Computed values

Within r2SCAN-L, FeCo2PtN (#123) (-1% equibiaxial strain in (001)) is found to have a computed band gap of 0.00 eV.

RbCrSe2O8 (#147) (in the unit cell of RbCrS2O8) was studied in HSE06 hybrid DFT, where its computed band gap equals 4.96 eV.